Formula; Symmetry; System; Theory; Remark; ¹⁷⁷Hf Fermi contact hyperfine interaction [MHz]; Axial part (A∥ − A_iso)/2 of the ¹⁷⁷Hf hyperfine tensor [MHz]
monoclinic HfO2; No. 14; nearest-neighbor V_O–V_O pair, charge +1, spin 1/2, on the O site with 4 Hf at a mean 2.20 Å and the O site with 3 Hf at a mean 2.08 Å, about C1 symmetry, nucleus: Hf with 6 O at 2.03 to 2.23 Å, 5.19 Å from the atom with the most spin; PBEsol on HSE06 geometries; "hardly checked against measurements for such a metal; the orbital term is left out, and may be large; the isotropic part lacks core polarization"; 10.7; 1.67
HfZrO4; No. 7; point defect F_O, polar orthorhombic phase, Hf and Zr in alternate (001) planes, charge 0, spin 1/2, on the O site with 1 Hf and 2 Zr at a mean 2.11 Å, about C1 symmetry, nucleus: Hf with 7 O at 2.05 to 2.25 Å, 3.25 Å from the atom with the most spin; HSE06 hybrid DFT; "hardly checked against measurements for such a metal; the isotropic part lacks core polarization"; -8.03; 2.52